{"formula": "Na6MgO4", "sg": "P63mc", "xc": "HSE06 hybrid DFT", "calculated least direct gap [eV]": 3.75}
{"formula": "cobalt diphosphide (CoP2)", "sg": "No. 14", "case": "(100) slab", "xc": "r²SCAN+rVV10", "semilocal electron affinity [eV]": 4.67, "semilocal ionisation energy [eV]": 5.24}